DFT results

According to derived from AMSET without the carriers' screening of phonons (r2SCAN's bands fitted to HSE06's, with spin-orbit coupling), and from the phonons' Boltzmann equation (r2SCAN+rVV10), 2H-tin disulfide has a peak n-type ZT at 600 K with the lattice thermal conductivity scaled from 300 K of 0.167.
According to r2SCAN, AgBTeS (Cc) has an E_f of -0.06 eV/atom.